First-principles data

phonons at Γ and the response to a field (r2SCAN) gives lanthanum silver oxysulfide [P4/nmm, No. 129] (temperature: 900, bands: hse06, carriers: holes, doping: 19) a static permittivity entered in the AMSET transport calculation of 26.4 and an effective polar optical phonon energy of 37 meV.
phonons at Γ and the response to a field (r2SCAN) gives ordered CuAlTe<sub>1.5</sub>S<sub>0.5</sub> [C2, No. 5] a static permittivity entered in the AMSET transport calculation of 9.9 and an effective polar optical phonon energy of 38 meV.
phonons at Γ and the response to a field (r2SCAN+rVV10) predicts that cinnabar (HgS) [P3221] has a static permittivity entered in the AMSET transport calculation of 16.9 and an effective polar optical phonon energy of 18 meV.
phonons at Γ and the response to a field (r2SCAN) gives tetragonal barium peroxide a static permittivity entered in the AMSET transport calculation of 14.0 and an effective polar optical phonon energy of 43 meV.
phonons at Γ and the response to a field (r2SCAN+rVV10) predicts that In<sub>3</sub>AgP<sub>2</sub>Te<sub>2</sub> [P-4m2, No. 115] has a static permittivity entered in the AMSET transport calculation of 12.9 and an effective polar optical phonon energy of 30 meV.
phonons at Γ and the response to a field (r2SCAN) predicts that HgCu<sub>2</sub>SiTe<sub>2</sub>S<sub>2</sub> [C2, No. 5] has a static permittivity entered in the AMSET transport calculation of 15.4 and an effective polar optical phonon energy of 16 meV.
phonons at Γ and the response to a field (r2SCAN) predicts that SrGeSe<sub>2</sub> [Pmc2<sub>1</sub>, No. 26] has a static permittivity entered in the AMSET transport calculation of 23.1 and an effective polar optical phonon energy of 21 meV.
phonons at Γ and the response to a field (r2SCAN) predicts that HfCuRbSe<sub>3</sub> [Cmcm, No. 63] (temperature: 600, bands: hse06, carriers: electrons, doping: 19) has a static permittivity entered in the AMSET transport calculation of 47.7 and an effective polar optical phonon energy of 18 meV.
phonons at Γ and the response to a field (r2SCAN) predicts that GaBeCuSe<sub>3</sub> [Cm, No. 8] has a static permittivity entered in the AMSET transport calculation of 10.0 and an effective polar optical phonon energy of 37 meV.
phonons at Γ and the response to a field (r2SCAN) gives Pb3(AsO4)2 [C2/c] a static permittivity entered in the AMSET transport calculation of 17.1 and an effective polar optical phonon energy of 34 meV.
phonons at Γ and the response to a field (r2SCAN) gives AgMg2GaSe4 [Pmn21] (temperature: 600, bands: hse06, carriers: electrons, doping: 19) a static permittivity entered in the AMSET transport calculation of 7.9 and an effective polar optical phonon energy of 33 meV.
phonons at Γ and the response to a field (r2SCAN+rVV10) gives CdAlAsSe [R3m] a static permittivity entered in the AMSET transport calculation of 10.2 and an effective polar optical phonon energy of 30 meV.
phonons at Γ and the response to a field (r2SCAN) gives Ga<sub>8</sub>O<sub>18</sub>B<sub>4</sub> [Cm, No. 8] a static permittivity entered in the AMSET transport calculation of 7.8 and an effective polar optical phonon energy of 70 meV.
phonons at Γ and the response to a field (r2SCAN) gives SiTeS [Pbcm, No. 57] (temperature: 600, bands: hse06, carriers: electrons, doping: 19) a static permittivity entered in the AMSET transport calculation of 6.1 and an effective polar optical phonon energy of 51 meV.
phonons at Γ and the response to a field (r2SCAN+rVV10) gives Sr<sub>2</sub>SbBr [R-3m, No. 166] (temperature: 900, bands: hse06, carriers: holes, doping: 19) a static permittivity entered in the AMSET transport calculation of 12.4 and an effective polar optical phonon energy of 17 meV.
phonons at Γ and the response to a field (r2SCAN+rVV10) gives GaScTe<sub>3</sub> [Cmc2<sub>1</sub>, No. 36] a static permittivity entered in the AMSET transport calculation of 15.0 and an effective polar optical phonon energy of 27 meV.
phonons at Γ and the response to a field (r2SCAN+rVV10) predicts that ottemannite Sn2S3 [Pnma] (temperature: 300, bands: hse06, carriers: electrons, doping: 19) has a static permittivity entered in the AMSET transport calculation of 19.0 and an effective polar optical phonon energy of 25 meV.
phonons at Γ and the response to a field (r2SCAN+rVV10) gives K2Te3 [Pnma] (temperature: 600, bands: hse06, carriers: electrons, doping: 19) a static permittivity entered in the AMSET transport calculation of 14.5 and an effective polar optical phonon energy of 16 meV.
phonons at Γ and the response to a field (r2SCAN) gives ordered Ge<sub>0.125</sub>Si<sub>0.875</sub> [P-43m, No. 215] a static permittivity entered in the AMSET transport calculation of 12.0.
phonons at Γ and the response to a field (r2SCAN+rVV10) gives SnMgSb<sub>2</sub> [I-42d, No. 122] a static permittivity entered in the AMSET transport calculation of 13.6 and an effective polar optical phonon energy of 24 meV.
phonons at Γ and the response to a field (r2SCAN) gives foordite (tin niobate) a static permittivity entered in the AMSET transport calculation of 105.2 and an effective polar optical phonon energy of 62 meV.
phonons at Γ and the response to a field (r2SCAN+rVV10) predicts that ordered PbSe<sub>0.5</sub>S<sub>0.5</sub> [R-3m, No. 166] has a static permittivity entered in the AMSET transport calculation of 206.3 and an effective polar optical phonon energy of 23 meV.
phonons at Γ and the response to a field (r2SCAN) predicts that Ca3SbN [Pm-3m] has a static permittivity entered in the AMSET transport calculation of 23.1 and an effective polar optical phonon energy of 37 meV.
phonons at Γ and the response to a field (r2SCAN+rVV10) gives ZnCuAgSiTe<sub>4</sub> [I-4, No. 82] a static permittivity entered in the AMSET transport calculation of 12.7 and an effective polar optical phonon energy of 23 meV.
phonons at Γ and the response to a field (r2SCAN) gives Bi3SbO7 [P-1] a static permittivity entered in the AMSET transport calculation of 37.5 and an effective polar optical phonon energy of 46 meV.
phonons at Γ and the response to a field (r2SCAN) gives Cu2CdSiTe2Se2 [C2] (temperature: 600, bands: hse06, carriers: electrons, doping: 19) a static permittivity entered in the AMSET transport calculation of 12.1 and an effective polar optical phonon energy of 21 meV.
phonons at Γ and the response to a field (r2SCAN+rVV10) gives Na2GeS3 [P21/c] a static permittivity entered in the AMSET transport calculation of 8.2 and an effective polar optical phonon energy of 25 meV.
phonons at Γ and the response to a field (r2SCAN+rVV10) gives Cu2ZnSiTe4 [I-4] (temperature: 600, bands: hse06, carriers: electrons, doping: 19) a static permittivity entered in the AMSET transport calculation of 12.4 and an effective polar optical phonon energy of 26 meV.
phonons at Γ and the response to a field (r2SCAN) gives AlCuSeS [I2<sub>1</sub>2<sub>1</sub>2<sub>1</sub>, No. 24] a static permittivity entered in the AMSET transport calculation of 8.4 and an effective polar optical phonon energy of 46 meV.
phonons at Γ and the response to a field (r2SCAN+rVV10) gives Sc<sub>2</sub>TeSe<sub>2</sub> [Immm, No. 71] a static permittivity entered in the AMSET transport calculation of 20.7 and an effective polar optical phonon energy of 33 meV.
phonons at Γ and the response to a field (r2SCAN) gives AlScCO [P6<sub>3</sub>mc, No. 186] (temperature: 300, bands: hse06, carriers: electrons, doping: 19) a static permittivity entered in the AMSET transport calculation of 19.1 and an effective polar optical phonon energy of 77 meV.
phonons at Γ and the response to a field (r2SCAN) gives BeAg2SiTe4 [#82] a static permittivity entered in the AMSET transport calculation of 10.7 and an effective polar optical phonon energy of 24 meV.